DFT results

With r²SCAN+U, we obtain for Tl2Ni2O5 in P4/mmm a size of the spin moment per nickel atom with spin-orbit interaction included of 1.34 μB.

Calculations on Cs₂FeSe₂ in Ibam with r²SCAN+rVV10 yield an effective mass of holes in the a direction of 16 m_0 and a mh* along c of 45 m_0.

With DFT (r2SCAN), we obtain for Nb₄VW₃ in Pmmn a magnetic moment per atom of 0.00 μB per atom.

With r²SCAN+rVV10, we obtain for Ta₂PtSe₆ in C2/m an electron occupation of the 5d subshell per platinum atom of 8.7, a Pt 5d-band center vs. EF (occupied states) of -3.34 eV, an electron occupation of the 5d subshell per tantalum atom of 3.8, an electron occupation of the 4p subshell per selenium atom of 4.3 and a Se 4p-band center vs. EF (occupied states) of -3.42 eV.

With r²SCAN shifted to the HSE06 gap, we obtain for LiAg₃HfS₄ in P4̄3m a zero-frequency electronic refractive index of 2.27, a high-frequency dielectric constant of 5.17, an index of refraction at 589 nm of 2.40, a direct-transition absorption onset at α = 1 × 10⁴ cm⁻¹ of 2.90 eV, a calculated optical absorption onset relative to Eg of 0.43 eV and a direct-transition absorption onset at α = 10 × 10⁴ cm⁻¹ of 3.98 eV.

With DFT (r2SCAN), we obtain for Ca₃MgAg₈ in R3m an ε2 at 3 eV excluding the intraband (Drude) term of 3.8 and an ε2 at 5 eV excluding the intraband (Drude) term of 3.6.

With r²SCAN+rVV10, we obtain for K₄Ac₃US₈ in R3̄m an electron occupation of the 3p subshell per potassium atom of 6.0, an occupied K 3p band centre relative to the VBM of -14.85 eV, an electron occupation of the 6d subshell per actinium atom of 1.8, an electron occupation of the 5f subshell per actinium atom of 0.4, an occupied Ac 5f band centre relative to the VBM of -3.17 eV and an electron occupation of the 6d subshell per uranium atom of 1.9.

With DFT (r2SCAN), we obtain for La₃Ag in Imm2 an ε2 at 3 eV excluding the intraband (Drude) term of 8.4 and an ε2 at 5 eV excluding the intraband (Drude) term of 3.8.